Crystal; Symmetry; Theory; Direct absorption onset at α = 1 μm⁻¹ [eV]; Calculated offset of the absorption onset above the band gap [eV]; Direct absorption onset at α = 10 μm⁻¹ [eV]; Direct absorption coefficient at 589 nm [per μm]; Ideal solar cell efficiency for a 0.5 μm thick absorber with direct absorption only [%]
triclinic C12H19N3O2; P-1; r²SCAN+rVV10 shifted to the HSE06 gap; 5.57; 0.29; 5.79; 0.00; 0.0
C9H12N4O; P21; r²SCAN+rVV10 shifted to the HSE06 gap; 4.54; 0.01; 4.54; 0.00; 0.0
hexagonal LiIO3; P6_3; r²SCAN shifted to the HSE06 gap; 5.33; 0.08; 5.47; 0.00; 0.0
monoclinic Li3Ni2SbO6; C2/m; r²SCAN+U shifted to the HSE06 gap; 5.29; 0.58; 5.39; 0.00; 0.0
MnGa2Br6Cl2; C2/m; r²SCAN+U+rVV10 shifted to the HSE06 gap; 4.53; 0.29; 4.96; 0.00; 0.0
tetragonal strontium zirconium oxide Sr3Zr2O7; I4/mmm; r²SCAN shifted to the HSE06 gap; 5.60; 0.85; 5.91; 0.00; 0.0
hexagonal GdHBr2; P6_3/mmc; r²SCAN+rVV10 shifted to the HSE06 gap; 4.72; 0.12; 5.34; 0.00; 0.0
Ni(OH)2; P-3m1; r²SCAN+U+rVV10 shifted to the HSE06 gap; 5.41; 0.54; 6.26; 0.00; 0.0
RbCa2ReN4; Pmn21; r²SCAN shifted to the HSE06 gap; 4.03; 0.08; 4.11; 0.00; 0.0
Rb2Tl2SnCl6; C2/m; r²SCAN+rVV10 shifted to the HSE06 gap; 3.69; 0.12; 4.01; 0.00; 0.6
tetragonal RbAtCl4; I4/mcm; r²SCAN+rVV10 shifted to the HSE06 gap; 3.57; 0.22; 4.47; 0.00; 0.7
triclinic C12H22N2O2S2; P-1; r²SCAN+rVV10 shifted to the HSE06 gap; 5.46; 0.05; 6.03; 0.00; 0.0